Crystal & Space group & Case & Theory & Calculated energy gap [eV] \\
\hline
Nb6W & R-3 & - & DFT-PBEsol & 0.00 \\
VNO$_{5}$ & P4/nmm & - & HSE06+D3 & 2.77 \\
Cd$_{2}$Mg$_{6}$S$_{5}$Te$_{3}$ & P3m1 & biaxially strained by +0.5% in the (0001) plane & DFT-HSE06 & 1.41 \\
Cs$_{2}$AgSbCl$_{6}$ double perovskite & - & - & DFT-HSE06 & 2.11 \\